Computed values

Formula	Space group	System	Theory	Remark	Result
SnC2N2Te2	P-1	-	rev-vdW-DF2	-	effective mass of electrons 1.12 m₀
La2RuFeSi4	Amm2	-	N12	-	mean atomic volume 17.7 Å^3/atom
TaTi3SiC2	Cmcm	-	DFT-HSE06	-	mean atomic volume 12.7 Å^3/atom
CoTi3Cu4	P4mm	lattice fixed to that of CoNi3Cu4	DFT-PBEsol	-	R(589 nm) 63.52 %; index of refraction at 589 nm 3.038; index of refraction at 193 nm 1.095
ZrHfMoN3	I4mm	-	DFT-r2SCAN	-	mean atomic volume 11.3 Å^3/atom
Mn3Sn	P63/mmc	-	MACE-MPA-0 (machine-learned potential)	-	mean atomic volume 13.9 Å^3/atom
DyCuPb	P4/nmm	-	DFT-PBEsol	-	density 9.695 g/cm³; mean NN distance 2.885 angstrom
Co5Mo3	P4/mmm	-	r²SCAN+SOC	not the ground state	maximum site-projected spin moment 1.657 μ_B; largest orbital moment magnitude on any atom 0.072 μ_B
C2H6N10O2	P-1	-	HSE06+D3	doubtful	orientationally averaged effective hole mass (harmonic average) 4.041 m₀
ordered InSbSe1.5Te1.5	P2/m	-	r²SCAN+D4	-	electronic density of states near the Fermi level (within about 0.2 eV) 0.273 states/eV per atom
C14H14Cl2N2OHg	P-1	-	M06-2X	-	calculated smallest direct gap 5.346 eV
HfNbS4	P-3m1	-	DFT-r2SCAN	-	electronic density of states near the Fermi level (within about 0.4 eV) 0.348 states/eV per atom
In4SiS4	Cc	+2% uniaxial strain parallel to [010]	GW (G0W0 from PBEsol)	-	calculated VBM–CBM gap 0.90 eV
Sr2AuIn	Amm2	-	DFT-r2SCAN	-	polycrystalline shear wave velocity 1.408 km s⁻¹; θD from elastic constants 147.1 K
Mn3CP	Cmcm	-	SevenNet-l3i5 (machine-learned potential)	doubtful: it relaxed to a cell whose proportions differ from the given one's by over 8%; without LO-TO splitting	top zone-centre optical mode 733 cm-1
Al3Ga3S6TeSe2	Cm	under biaxial strain of +3% in the (001) plane, other dimensions fixed	r²SCANh	-	calculated VBM–CBM gap 1.53 eV
ordered NaIn0.5Ga0.5S2	Amm2	-	DFT-HSE06	-	calculated smallest direct gap 2.677 eV
C18H4Cl4N4S4	P-1	at 2 GPa	DD-r²SCANH	doubtful: the k-mesh, or the interpolation on it, may be too coarse	calculated smallest direct gap 2.241 eV
LaErNi4Ga2	P-6m2	-	DFT-PBEsol	-	formation energy from the elements -0.51 eV/atom
RbK2Cu3P2	R-3m	+2.25% uniaxial strain parallel to [11-20]	DFT-r2SCAN	-	orientationally averaged effective hole mass (harmonic average) 0.829 m₀; E_strained − E_unstrained 1.085 meV/atom; stress along the uniaxial loading direction (positive for tension) 0.642 GPa
YZnPb	P6_3/mmc	-2.25% (11-20) biaxial strain	DFT-PBEsol	-	mean atomic volume 22.6 Å^3/atom
SrTe3	P-42_1m	at 0.5 GPa	DFT (LDA)	-	mean atomic volume 30.1 Å^3/atom
TaAuCu	P4/nmm	-	DFT-PBEsol	-	electronic density of states near the Fermi level (within about 0.2 eV) 0.391 states/eV per atom
Sr2TaO4	I4/mmm	+3% uniaxial strain along [100]	WC	-	electronic density of states near the Fermi level (within about 0.2 eV) 0.368 states/eV per atom